Calculated properties

[r²SCAN] MoAg (Pmma), on the lattice of MoIr: electronic density of states near the Fermi level (within about 0.2 eV) = 0.641 states/eV per atom, average vF = 4.837 10⁵ m/s, isotropically averaged Drude plasma energy = 5.777 eV, product of resistivity and electron mean free path, averaged over directions = 8.728 10⁻¹⁶ Ω m²
[RPBE] NiCuGa (P3m1), on the lattice of NiCuAl: electronic density of states near the Fermi level (within about 0.2 eV) = 0.549 states/eV per atom, average vF = 4.861 10⁵ m/s
[GGA-PBEsol] MoP (P-6m2), uniaxial [11-20] strain of -1%: electronic density of states near the Fermi level (within about 0.2 eV) = 0.376 states/eV per atom, average vF = 6.409 10⁵ m/s, isotropically averaged Drude plasma energy = 5.601 eV, product of resistivity and electron mean free path, averaged over directions = 10.99 10⁻¹⁶ Ω m², strain energy = 1.265 meV atom⁻¹, longitudinal stress in uniaxial tension (+) or compression (−) = -2.978 GPa
[GGA-PBEsol] Hf2Pd (I4/mmm), with the lattice vectors of Hf2Cu: electronic density of states near the Fermi level (within about 0.2 eV) = 0.703 states/eV per atom, average vF = 4.158 10⁵ m/s, isotropically averaged Drude plasma energy = 4.729 eV, ωp (basal plane) = 4.656 eV, free-carrier plasma energy in the c direction = 4.871 eV, product of resistivity and electron mean free path, averaged over directions = 11.65 10⁻¹⁶ Ω m²
[GGA-PBE] ZrVN (P4/nmm): electronic density of states near the Fermi level (within about 0.2 eV) = 0.441 states/eV per atom
[r²SCAN] TiAgCuW (P4mm): electronic density of states near the Fermi level (within about 0.2 eV) = 0.544 states/eV per atom, average vF = 4.222 10⁵ m/s, spin polarisation of the electronic states near the Fermi level = 4.09 %
[DFT-LDA] L12 Ag3Au (Pm-3m), on the lattice of Ag3In: electronic density of states near the Fermi level (within about 0.2 eV) = 0.266 states/eV per atom, average vF = 10.69 10⁵ m/s
[PW91] Na (Im-3m): electronic density of states near the Fermi level (within about 0.2 eV) = 0.459 states/eV per atom, average vF = 10.65 10⁵ m/s, isotropically averaged Drude plasma energy = 6.021 eV, product of resistivity and electron mean free path, averaged over directions = 14.03 10⁻¹⁶ Ω m²; vs expt.: plasma energy = 5.71 eV (bcc, optical)